DFT results

compound, case, functional, remark, mean ΔE_rxn per molecule [eV], re-adsorption reaction energy of the least strongly bound molecule [eV]
a-Al₂O₃ (7.2 OH/nm²), "full inhibitor layer of 1-hexyne (bound by BuCCH + H* → C6H11*), A = 1.11 nm², θ = 3.6 molecules nm⁻²", optB88-vdW//r2SCAN+rVV10, r2SCAN+rVV10 missed its lab check on layers' densities and losses; one patch of a glass that a learned potential made; sensitive to the site; the slab has a lower form; this layer may not form, -2.01, -1.91
amorphous HfO2 with 6.7 OH per nm², "full inhibitor layer of trichloro(propyl)silane (bound by Si(nPr)Cl3 + H* → SiC3H7Cl2* + HCl), 1.19 nm² cell, 2.5 molecules per nm²", rev-vdW-DF2//r2SCAN+rVV10, r2SCAN+rVV10 missed its lab check on layers' densities and losses; one patch of a glass that a learned potential made, -0.66, -0.45
bare Ru(0001), "full inhibitor layer of CF3C2H4SH (bound by CF3C2H4SH → C3H4SF3* + ½ H2), 1.57 nm² cell, 5.7 molecules per nm²", RPBE//r2SCAN+rVV10, r2SCAN+rVV10 missed its lab check on layers' densities and losses, -0.72, 0.41